PtCu6Zn2 in C2/m
functional: DFT (r2SCAN)
incompressibility: 161 GPa

Er$_5$Si$_3$ in P6$_3$/mcm
functional: DFT (r2SCAN)
electronic DOS at the Fermi energy: 0.47 per eV per atom

PbHgEu in P6$_3$mc
functional: DFT (r2SCAN)
C$_{11}$: 80.6 GPa
C$_{12}$: 43.9 GPa
C$_{13}$: 23.7 GPa
C$_{33}$: 56.1 GPa
C$_{44}$: 31.2 GPa

KBS$_4$O$_{12}$Cl$_4$ in Cc
functional: DFT (r2SCAN)
density of states effective mass for electrons: 3.2 mₑ
effective density of states in the conduction band at room temperature: 1.5e+20 cm^-3
energy offset of the second conduction band from the first: 0.07 eV
effective mass of a hole (m*$_h$): 19 mₑ
hole density-of-states effective mass: 14 mₑ
300 K effective density of valence-band states N$_V$: 1.2e+21 cm^-3

TiGaAl2 in P4/mmm
functional: DFT (r2SCAN)
average Bader volume of Ti: 11.9 Å³
average Bader volume of Ga: 20.4 Å³
average Bader volume of Al: 14.4 Å³

CaRhCuGe2 in I-4m2
functional: DFT (r2SCAN)
remark: metallic, and in good metals electrons carry most of the heat
B/G: 2.51
speed of longitudinal sound waves: 4.76 km/s
shear-wave speed c$_s$: 2.43 km/s
average sound speed v$_{avg}$: 2.72 km/s
T$_D$: 311 K
minimum lattice thermal conductivity κ$_{min}$: 0.79 W/(m K)

AcPbO$_2$Cl in I4mm
functional: r2SCAN+rVV10
calculated energy band gap: 3.08 eV

Al$_2$Cr$_3$B$_2$ in Cmmm
functional: DFT (r2SCAN)
C$_{44}$: 156 GPa
C$_{55}$: 173 GPa
C$_{66}$: 158 GPa

C$_6$H$_8$N$_2$O$_3$ in P$\bar{1}$
functional: r2SCAN+rVV10
electron occupation of the 2p subshell per carbon atom: 2.4
occupied C 2p band center relative to the valence band maximum: -5.80 eV
electron occupation of the 1s subshell per hydrogen atom: 0.6
occupied H 1s band center relative to the valence band maximum: -6.14 eV
electron occupation of the 2p subshell per oxygen atom: 4.4
occupied O 2p band center relative to the valence band maximum: -4.96 eV

CuYSrSe$_3$ in P2$_1$/m
functional: hybrid DFT (HSE06)
calculated energy band gap: 1.49 eV

Ru$_2$Y$_5$Te$_2$ in Cmcm
functional: r2SCAN+rVV10
formation energy from the elements: -0.87 eV atom⁻¹

Cs$_4$HSeCl in I4mm
functional: r2SCAN+rVV10
density of states effective mass for electrons: 0.45 mₑ
effective density of states in the conduction band at room temperature: 7.7e+18 cm^-3
energy offset of the second conduction band from the first: 0.55 eV
effective mass of a hole (m*$_h$): 2.3 mₑ
hole density-of-states effective mass: 3.4 mₑ
300 K effective density of valence-band states N$_V$: 1.6e+20 cm^-3

Ni$_2$MgP$_2$ in I4/mmm
functional: DFT (r2SCAN)
unscreened free-carrier plasma energy ħω_p: 5.05 eV
minimum Drude plasma frequency over polarization directions: 4.69 eV
energy of the lowest-lying plasmon: 19.41 eV
solar absorptivity of the opaque material: 49 %
luminous transmittance T$_{lum}$ for a 10 nm thin film: 42 %
spectral extent of optical hyperbolicity: 0.00 eV

BaHg4 in I4/mmm
functional: DFT (r2SCAN)
D(E$_F$) with spin-orbit interaction: 0.37 per eV per atom

C16H15ClN2O2S in P-1
functional: r2SCAN+rVV10
first-neighbor distance r(C–Cl): 1.73 Å
first-neighbor distance r(C–S): 1.74 Å

ordered Sr$_{0.5}$Ca$_{0.5}$S in P4/mmm
functional: r2SCAN+rVV10
m$_h$ (∥ ab): 0.85 mₑ
hole effective mass along the c axis: 0.96 mₑ